Crystal	Space group	Case	Method	Work function [eV]
SmTl$_3$	Pm$\bar{3}$m, #221	(111) facet, 5.5 Å slab	r²SCAN+SOC	3.44